Task: estimate the rev-vdW-DF2 with spin-orbit coupling result for In<sub>2</sub>SSe (GaSe structure) bilayer, AbbA BccB, layers ordered Se-In-In-S then S-In-In-Se going up (stacking notation starts at the bottom, capitals mark anions) (remark: not checked against measurements).
Answer: interlayer electrostatic potential difference (top minus bottom, averaged over each layer's atoms) 28.3 mV

Q: What does RPBE on rescaled rev-vdW-DF2 geometries give for atomic phosphorus incorporated interstitially just below the (100)-oriented Ir surface (1.7 × 10¹⁴ P atoms/cm², most stable position in the 2.15–4.3 Å depth range) (remark: the same calculation in rev-vdW-DF2 missed its lab check on pure metals; the real surface reconstructs, unlike this one; a host atom moved far off its site; reference state: not fully relaxed)?
A: The relative energy (on-surface phosphorus taken as zero) is 4.32 eV.

Task: estimate the DFT (r2SCAN) result for an unsupported nanowire of diameter 1.05 nm with its axis along [110], made of HfN in Fm-3m, cubic (24 atoms per unit cell, composition Hf<sub>12</sub>N<sub>12</sub>, T = 300 K, transport along the wire axis) (remark: not checked against measurements; magnetic here, unlike the bulk, perhaps spuriously).
Answer: ballistic conductance G<sub>b</sub> 3.71 G₀, area-specific ballistic conductance G<sub>bal</sub>/A 0.334 ×10¹⁵ S/m², area-normalized ballistic conductance relative to bulk 0.289, ratio of electrical conductivity to that of the bulk for a common constant relaxation time 0.137 and majority-spin fraction of the ballistic conductance 40 %

Q: What does r²SCAN+rVV10 give for HCl/hydroxylated m-ZrO<sub>2</sub>(001), θ(HCl) = 1.9 nm⁻², bridging OH before adsorption 7.5 nm⁻² (simulation cell with a 1.07 nm² cross-section parallel to the surface) (remark: from a provisional projection)?
A: The average O-Zr back-bond ICOHP before surface modification (bonds that stay intact, surface O that receives 1 added H) is -6.25 eV and the mean ICOHP of remaining oxygen–zirconium back bonds after the modification at surface O attached to 1 added H is -3.95 eV.